C7H5N3O6 (space group P-1) by r2SCAN+rVV10 => splitting of the top two valence bands 0.00 eV